First-principles data

formula	case	functional	remark	energy relative to the polar orthorhombic Pca2_1 film [meV per formula unit]
oxygen-deficient tetragonal ZrO2 (P42/nmc), 1.56% of O sites vacant with no charge compensation	Zr32O63 supercell in its lowest-energy orientation, clamped to the +2% biaxially strained (001) plane of the polar phase	HSE06 on r²SCAN+rVV10 geometries	the same calculation in r2SCAN+rVV10 missed its lab check; the tetragonal cell is distorted, and is tetragonal only on average	-47.5
Ba-doped tetragonal (P42/nmc) Hf0.5Zr0.5O2 with Ba on 3.12% of cation sites and compensating vacancies on 1.56% of O sites	in-plane lattice fixed to the polar phase's (111) plane at +3% biaxial strain, most stable orientation of this phase, one Zr16Hf15BaO63 special quasirandom structure	DFT (LDA)	the same calculation in r2SCAN+rVV10 missed its lab check; the tetragonal cell is distorted, and is tetragonal only on average	10.0
Al-doped m-ZrO2 (P21/c), 12.5 cat% Al, with 3.12% compensating O vacancies	in-plane lattice fixed to the polar phase's (001) plane at -2% biaxial strain, most stable orientation of this phase, one Zr28Al4O62 special quasirandom structure	DFT-PBEsol	not checked against measurements; the polar phase is strongly distorted	-40.5
monoclinic (P21/c) Hf0.5Zr0.5O2 with Sc on 12.5% of the cation sites and compensating vacancies on 3.12% of the O sites	clamped to the polar phase's (001) plane at +2% biaxial strain, in its own lowest orientation, one quasi-random Hf14Zr14Sc4O62 cell	DFT-PBEsol	not checked against measurements	-79.9
monoclinic (P21/c) HfO2 with La on 12.5% of the cation sites and compensating vacancies on 3.12% of the O sites	clamped to the polar phase's (001) plane at +2% biaxial strain, in its own lowest orientation, one quasi-random Hf28La4O62 cell	HSE06 on r²SCAN+rVV10 geometries	not checked against measurements; the polar phase is strongly distorted	-45.8
antipolar orthorhombic (Pbca) ZrO2 with Lu on 6.25% of the cation sites and compensating vacancies on 1.56% of the O sites	clamped to the polar phase's (111) plane at 0% biaxial strain, in its own lowest orientation, one quasi-random Zr30Lu2O63 cell	r²SCAN+rVV10	not checked against measurements	-9.7
vacancy-compensated Er-doped Pca2₁ HfO2, Er on 6.25% of cation sites and vacancies on 1.56% of O sites	in-plane lattice fixed to the polar phase's (111) plane at +2% biaxial strain, most stable orientation of this phase, one Hf30Er2O63 special quasirandom structure	DFT (LDA)	not checked against measurements	0.0
La:ZrO2 in the antipolar Pbca phase, 6.25 cation% La, with compensating V_O on 1.56% of O sites	in-plane lattice fixed to the polar phase's (111) plane at +2% biaxial strain, most stable orientation of this phase, one Zr30La2O63 special quasirandom structure	DFT-r2SCAN	not checked against measurements	-3.8
monoclinic (P21/c) HfO2 with Y on 6.25% of the cation sites and compensating vacancies on 1.56% of the O sites	clamped to the polar phase's (001) plane at +2% biaxial strain, in its own lowest orientation, one quasi-random Hf30Y2O63 cell	DFT-r2SCAN	not checked against measurements	-80.9
Sn:Hf0.5Zr0.5O2 in the antipolar Pbca phase, 6.25 cation% Sn	in-plane lattice fixed to the polar phase's (111) plane at -2% biaxial strain, most stable orientation of this phase, one Hf15Zr15Sn2O64 special quasirandom structure	DFT-PBEsol	not checked against measurements	-21.2
Sn-doped monoclinic HfO2 (P21/c) with 6.25% of cation sites substituted	in-plane lattice fixed to the polar phase's (001) plane at +2% biaxial strain, most stable orientation of this phase, one Hf30Sn2O64 special quasirandom structure	HSE06 on r²SCAN+rVV10 geometries	not checked against measurements	-86.5
Y-doped m-ZrO2 (P21/c), 12.5 cat% Y, with 3.12% compensating O vacancies	in-plane lattice fixed to the polar phase's (001) plane at +2% biaxial strain, most stable orientation of this phase, one Zr28Y4O62 special quasirandom structure	HSE06 on r²SCAN+rVV10 geometries	not checked against measurements; a more distorted form of the stress-free polar phase is lower	-87.5
polar orthorhombic (Pca21) HfO2 with Be on 3.12% of the cation sites and compensating vacancies on 1.56% of the O sites	clamped to the polar phase's (001) plane at 0% biaxial strain, in its own lowest orientation, one quasi-random Hf31BeO63 cell	HSE06 on r²SCAN+rVV10 geometries	not checked against measurements	0.0
Er-doped tetragonal (P42/nmc) Hf0.5Zr0.5O2 with Er on 6.25% of cation sites and compensating vacancies on 1.56% of O sites	in-plane lattice fixed to the polar phase's (111) plane at +2% biaxial strain, most stable orientation of this phase, one Hf15Zr15Er2O63 special quasirandom structure	DFT-r2SCAN	the same calculation in r2SCAN+rVV10 missed its lab check; the tetragonal cell is distorted, and is tetragonal only on average	8.4
vacancy-compensated Ga-doped Pca2₁ ZrO2, Ga on 6.25% of cation sites and vacancies on 1.56% of O sites	in-plane lattice fixed to the polar phase's (001) plane at -2% biaxial strain, most stable orientation of this phase, one Zr30Ga2O63 special quasirandom structure	r²SCAN+rVV10	not checked against measurements	-19.9
Ce-doped tetragonal ZrO2 (P42/nmc) with 12.5% of the cation sites substituted	in-plane lattice fixed to the polar phase's (001) plane at -2% biaxial strain, most stable orientation of this phase, one Zr28Ce4O64 special quasirandom structure	DFT-r2SCAN	the same calculation in r2SCAN+rVV10 missed its lab check	-1.6
polar orthorhombic (Pca21) ZrO2	clamped to the polar phase's (101) plane at 0% biaxial strain, in its own lowest orientation	r²SCAN+rVV10	not checked against measurements	0.0
Ca-doped m-Hf0.5Zr0.5O2 (P21/c), 6.25 cat% Ca, with 3.12% compensating O vacancies	in-plane lattice fixed to the polar phase's (001) plane at +2% biaxial strain, most stable orientation of this phase, one Hf15Zr15Ca2O62 special quasirandom structure	DFT-r2SCAN	not checked against measurements	-68.9